Computed values

According to DFT-PBEsol, C15 Fe2Sc has a mean energy of a set of vacancies of 2.79 eV.